Calculated properties

r2SCAN predicts that a (100)-oriented surface of MgPt₅Ag₂ intermetallic (space group I4/mmm) (3.9 Å thick film) has a nearest-neighbor distance averaged over all atoms of 2.682 Å, a film thickness (nucleus to nucleus) of 2.726 Å and a min. internuclear distance of 2.640 Å.
r2SCAN gives the (0001) surface of D024 TiPt3 (space group P63/mmc) (11.2 Å film) a nearest-neighbor distance averaged over all atoms of 2.694 Å, a film thickness (nucleus to nucleus) of 9.014 Å and a min. internuclear distance of 2.661 Å.
r2SCAN gives a (100)-oriented surface of barium zinc antimonide BaZn₂Sb₂ (space group P4/nmm) (10.1 Å thick film) a nearest-neighbor distance averaged over all atoms of 2.870 Å, a film thickness (nucleus to nucleus) of 7.937 Å and a min. internuclear distance of 2.722 Å.
PBEsol predicts that a (11-20)-oriented surface of RbGeSbBr₆ (space group P312) (7.2 Å thick film) has a nearest-neighbor distance averaged over all atoms of 2.685 Å, a film thickness (nucleus to nucleus) of 6.086 Å and a min. internuclear distance of 2.443 Å.
r2SCAN predicts that a (10-10)-oriented surface of PtAgBi₂ intermetallic (space group P-3m1) (3.8 Å thick film) has a nearest-neighbor distance averaged over all atoms of 2.779 Å, a film thickness (nucleus to nucleus) of 2.127 Å and a min. internuclear distance of 2.753 Å.
r2SCAN predicts that a (001)-oriented surface of Zr₈Cu intermetallic (space group I4/mmm) (4.2 Å thick film) has a nearest-neighbor distance averaged over all atoms of 2.848 Å, a film thickness (nucleus to nucleus) of 2.106 Å and a min. internuclear distance of 2.748 Å.
r2SCAN predicts that the (110) surface of RuIr2NiAl4 (space group P4mm) (4.2 Å film) has a nearest-neighbor distance averaged over all atoms of 2.498 Å, a film thickness (nucleus to nucleus) of 2.205 Å and a min. internuclear distance of 2.428 Å.
r2SCAN predicts that the (110) surface of Zr3FeN (space group Cmcm) (9.3 Å film) has a nearest-neighbor distance averaged over all atoms of 2.211 Å, a film thickness (nucleus to nucleus) of 8.162 Å and a min. internuclear distance of 2.088 Å.
r2SCAN gives a (100)-oriented surface of indium gallium antimonide In₅GaSb₆ (space group C2) (13.7 Å thick film) a nearest-neighbor distance averaged over all atoms of 2.767 Å, a film thickness (nucleus to nucleus) of 12.15 Å and a min. internuclear distance of 2.670 Å.
r2SCAN predicts that a (11-20)-oriented surface of ordered Hf₀.₅Zr₀.₅N (space group P6₃/mmc) (6.3 Å thick film) has a nearest-neighbor distance averaged over all atoms of 2.119 Å, a film thickness (nucleus to nucleus) of 4.748 Å and a min. internuclear distance of 2.079 Å.
r2SCAN predicts that a (010)-oriented surface of La₂CuSn₆ intermetallic (space group Amm2) (8.9 Å thick film) has a nearest-neighbor distance averaged over all atoms of 2.835 Å, a film thickness (nucleus to nucleus) of 7.590 Å and a min. internuclear distance of 2.537 Å.
r2SCAN gives a (10-10)-oriented surface of Sc₄AgIn₂Ga intermetallic (space group R-3m) (4.2 Å thick film) a nearest-neighbor distance averaged over all atoms of 2.835 Å, a film thickness (nucleus to nucleus) of 3.366 Å and a min. internuclear distance of 2.705 Å.
HSE06 predicts that a (001)-oriented surface of Gd2S3-type Y₂O₃ (6.4 Å thick film) has a nearest-neighbor distance averaged over all atoms of 2.126 Å, a film thickness (nucleus to nucleus) of 5.051 Å and a min. internuclear distance of 2.082 Å.
r2SCAN predicts that a (100)-oriented surface of Ba₈Ca intermetallic (space group I4/mmm) (6.4 Å thick film) has a nearest-neighbor distance averaged over all atoms of 4.247 Å, a film thickness (nucleus to nucleus) of 4.326 Å and a min. internuclear distance of 4.111 Å.
r2SCAN gives a (10-10)-oriented surface of Pt₂Pd₇ intermetallic (space group P-62m) (13.1 Å thick film) a nearest-neighbor distance averaged over all atoms of 2.658 Å, a film thickness (nucleus to nucleus) of 11.17 Å and a min. internuclear distance of 2.620 Å.
r2SCAN predicts that a (010)-oriented surface of VCr intermetallic (space group Cmmm) (6.2 Å thick film) has a nearest-neighbor distance averaged over all atoms of 2.453 Å, a film thickness (nucleus to nucleus) of 4.274 Å and a min. internuclear distance of 2.435 Å.